DFT results

Q: What does r2SCAN give for Ru in fcc Cu at the Σ = 11 symmetric tilt boundary, GB plane (113), rotation axis [1-10] (0.85 nm² per solute atom) (remark: only its sign was checked against measurements)?
A: The free-surface minus interface segregation energy per solute atom (Rice-Wang, negative = embrittling), with the solute at its as-cleaved surface site is 0.71 eV and the change in work of separation per unit area (solute left in its as-cleaved position) is 0.13 J/m^2.

Q: What does B3LYP-D4/C-PCM with no outer waters give for [Mn(HO2)(H2O)5]2+ (solvent: water) (octahedral, quintet, ligand bound by 1 O, protonated at O; ligand, in any protonation state: peroxide) (remark: spin-contaminated)?
A: The bond length r(O-H) at the H bearing the most positive charge is 0.974 Å, the zero-point vibrational energy (ZPVE) is 367.2 kJ/mol and the co-ordination number of the manganese centre is 6.

Task: estimate the CCSD(T)//ωB97X-D3(BJ) result for gaseous [AlH3]2 (name: aluminium trihydride dimer).
Answer: VIE 11.29 eV and IE_ad 9.75 eV

Q: What does RPBE give for tetragonal MoSi2 in I4/mmm (C11b, shear along [1-11] on (110) superimposed on a constant 8 GPa hydrostatic pressure, remaining stresses relaxed, stress and strain zeroed at the hydrostatic state) (remark: not checked against measurements)?
A: The theoretical shear strength at the first true-stress peak is 30.3 GPa and the engineering shear strain at peak shear stress is 24.5 %.

Task: estimate the r2SCAN+rVV10 result for acetone adsorbed on Si(100)-(2×1), with one H on each dimer atom (coverage 0.85 per nm², intact) (remark: at best metastable, as a reacted form is lower in r2SCAN+rVV10).
Answer: energy cost of deforming the surface to its adsorbed geometry 0.01 eV, adsorbate strain energy (distortion/interaction analysis) 0.01 eV, interaction energy between the deformed adsorbate and the deformed surface -0.38 eV and nonlocal vdW term of the adsorption energy -0.23 eV

Task: estimate the rev-vdW-DF2 result for the reaction SiH3Cl* → SiH2Cl* + H* on Si-terminated IrSi(011) (axes b < a < c) (remark: this method missed its lab check; the top lies below the separated reactants or products).
Answer: activation energy from the adsorbed reactant -0.01 eV and transition-state energy relative to the gas-phase reactant -0.40 eV

Q: What does rev-vdW-DF2 give for cod adsorbed on Pt(111) (cod: 1,5-cyclooctadiene)?
A: The ΔZPE of adsorption is 0 eV, the q_ads (Bader) is 0.16 e, the adsorbate-induced work function change, one adsorbate per 1.29 nm² is -1.17 eV and the largest harmonic frequency of the adsorbed species is 2969 cm-1.

Task: estimate the r2SCAN+rVV10//rev-vdW-DF2 result for the reaction TiCp(NH)Cl2* → TiCpNCl2* + H* on N/Ti-terminated TiN(100) (remark: the same calculation in rev-vdW-DF2 missed its lab check).
Answer: activation energy from the adsorbed reactant 1.06 eV

Q: What does r2SCAN give for C at an interstitial site (C_i) in monoclinic Ga2O3 (global-minimum configuration found for each charge state) (remark: not checked against measurements)?
A: The trap level Et − Ev (2+/0) is 2.46 eV, the dε(+2/0)/dP, referenced to the VBM is 6 meV/GPa and the pressure coefficient of EC − ε(+2/0) is 39 meV/GPa.

Task: estimate the rev-vdW-DF2 result for the ruthenium (10-15) surface with adsorbed HCOO (surface cell area 1.35 nm²).
Answer: electron work function at a surface coverage of 0.7 nm⁻² 4.72 eV, average net Bader charge on each adsorbate at 0.7 nm^-2 -0.59 e, electron work function at a surface coverage of 3.0 nm⁻² 4.33 eV, average net Bader charge on each adsorbate at 3.0 nm^-2 -0.57 e, electron work function at a surface coverage of 4.4 nm⁻² 4.17 eV and average net Bader charge on each adsorbate at 4.4 nm^-2 -0.57 e

Task: estimate the PBEsol on HSE06 geometries result for a P vacancy defect (Vac_P) in zinc blende GaP (charge -2, spin 1/2, about C2 symmetry, nucleus: P with 4 Ga at 2.36 to 2.39 Å, 6.39 Å from the atom with the most spin, mean of 2 alike) (remark: this charge is never the stable one; the isotropic part lacks core polarization; in a test radical the isotropic part was over 25% off the all-electron value).
Answer: isotropic ³¹P hyperfine coupling constant 77.4 MHz and ³¹P anisotropic hyperfine coupling constant b (A∥ = a + 2b) 2.82 MHz

Task: estimate the r2SCAN + Boltzmann transport with electron-phonon scattering result for LaI2 in I4/mmm (remark: this method missed its lab check; without dispersion, so weakly bound layers or chains may lie too far apart).
Answer: phonon-limited electrical resistivity along a at 295 K 44.9 micro-ohm cm, phonon-limited electrical resistivity along c at 295 K 1070 micro-ohm cm, phonon-limited ρ (295 K, from direction-averaged σ) 65.9 micro-ohm cm and electron mean free path at 295 K, ρλ/ρph 7.27 nm

Task: estimate the one-shot HSE06 on r2SCAN+rVV10 orbitals and geometries result for a vacuum-separated Hf0.5Zr0.5O2 (100) slab containing 6 cation planes and constructed from the non-centrosymmetric orthorhombic structure (space group Pca2_1) (polar axis c, Hf and Zr in alternate planes, 1×2 cell, bare, doped with 2 La for Hf and 1 O vacancy per 51 Å² cell, dopants in the second cation layer at the face with the lower vacuum level before doping) (remark: not checked against measurements).
Answer: reaction energy for La doping that consumes hexagonal La2O3 and yields monoclinic HfO2 0.675 eV per La

Q: What does PBE0-D3(BJ)//ωB97X-D3(BJ) give for gaseous FeO2 (name: iron dioxide) (remark: not checked against measurements; a ground state's spin is unsure; lacks the spin-orbit correction)?
A: The adiabatic ionisation energy to the rearranged cation is 9.43 eV.

Task: estimate the CCSD(T)//ωB97X-D3(BJ) result for the gas-phase dissociative ionization e⁻ + GeMe2(SiH3) → GeMe(SiH3)⁺ + CH3 + 2 e⁻ (remark: not checked against measurements).
Answer: thermodynamic threshold energy at 0 K 10.03 eV

Q: What does r2SCAN+rVV10 give for wurtzite ZnO alloyed with Li and In at 8.33% and 8.33% of the cation sites, respectively (zero stress, one Zn40Li4In4O48 special quasirandom structure (SQS)) (remark: this method missed its lab check)?
A: The ε∞ perpendicular to c is 4.46 and the out-of-plane optical dielectric constant (parallel to c) is 4.52.